With r2SCAN, we obtain for a (100)-oriented surface of LaRuCoB$_{2}$ in I$\bar{4}$m2, no. 119 (9.4 Å film) an electronic DOS in a window of about ±0.2 eV centered on the Fermi energy of 0.460 states/eV per atom.
With r2SCAN, we obtain for bismuth on the tin site (BiSn) in AgCu$_{2}$SnSe$_{4}$ in I$\bar{4}$2m, no. 121 (1 in 4) a unit-cell edge length a of 5.804 angstrom, a c of 11.46 angstrom, a ⟨d⟩ from the doped site to its 4 NNs of 2.714 angstrom and a ΔV$_{atom}$/V$_{atom}$ of 1.012 %.
With HSE06, we obtain for a (100)-oriented surface of sodium chromate (Na$_{2}$CrO$_{4}$) in I$\bar{4}$2m, no. 121 (13.8 Å film) a mean nearest-neighbour distance of 1.806 angstrom, a distance between the top and bottom atomic planes of the slab of 12.71 angstrom and a minimum distance between any two atoms of 1.616 angstrom.
Calculations on Sr$_{2}$PbSnO$_{6}$ in P2$_{1}$/c, no. 14 with HSE06 yield a calculated E$_{gap}$ of 2.38 eV.
Calculations on a (110)-oriented surface of Y$_{3}$Ag$_{8}$ in C2/m, no. 12 (7.6 Å film) with r2SCAN (remark: doubtful: the cells may differ in a second way, such as a distortion that only some of them made, so their differences needn't come from the stated change) yield an electronic DOS in a window of about ±0.2 eV centered on the Fermi energy of 0.589 states/eV per atom.
With PBEsol, we obtain for a thin (11$\bar{2}$0)-oriented layer of BeZnS$_{2}$ (about 7 Å thick ({110} on the underlying cubic axes), with Se for the outermost S) a calculated E$_{gap}$ of 2.96 eV.
Calculations on molybdenum on the silver site (MoAg) in wurtz-stannite Ag$_{2}$CdGeS$_{4}$ (1 in 8) with PBEsol yield a total spin magnetic moment of the cell of 0.994 μB and a maximum spin magnetic moment on a single atom of 0.398 μB.
Calculations on a (110)-oriented surface of NaSrAs in F$\bar{4}$3m, no. 216 (12.6 Å film) with rVV10 yield an ionization potential of 3.79 eV.